At the r2SCAN meta-GGA level, TaPd2Au6 (C2/m) (remark: doubtful) shows a density of states within about 0.2 eV of the Fermi level of 0.471 states/eV per atom. At the HSEsol level, La<sub>2</sub>NiZn<sub>3</sub> (Pmm2) shows a density of states within about 0.4 eV of the Fermi level of 0.619 states/eV per atom. According to r2SCAN meta-GGA, Sc<sub>3</sub>Ir<sub>2</sub>Ga<sub>3</sub> (P31m) has a lattice constant a of 6.969 Å and a lattice constant c of 3.402 Å. At the r2SCAN+rVV10 level, a Bi<sub>Te</sub> center (site 1 of 5) in Pb<sub>7</sub>HgTe<sub>8</sub> (Pmmm) (sublattice concentration 1/16) shows a substitution energy of 1.60 eV. At the PET-OMat-S (machine-learned potential) level, MgRuGa<sub>2</sub> (P2<sub>1</sub>/c) shows a shear modulus (Hill average) of 37.98 GPa, a Young's modulus (Hill average) of 100.2 GPa, a Poisson's ratio (Hill average) of 0.320, a longitudinal speed of sound in a polycrystal of 4.687 km/s, a transverse speed of sound in a polycrystal of 2.413 km/s and an elastic Debye temperature of 313.8 K. At the r2SCAN meta-GGA level, a Ge<sub>Mn</sub> center (5-fold site) in trimanganese dinitride (P4/mmm) (sublattice concentration 1/24) shows a substitution energy of 3.19 eV. At the vdW-DF-C09 level, Mg4LaGa3 (P4/mmm) shows a density of states within about 0.4 eV of the Fermi level of 0.349 states/eV per atom. According to HSE06 hybrid DFT, an Ag<sub>Hg</sub> center in stannite-type Cu<sub>2</sub>HgSiTe<sub>4</sub> (sublattice concentration 1/5) (remark: doubtful) has a substitution energy of 0.40 eV.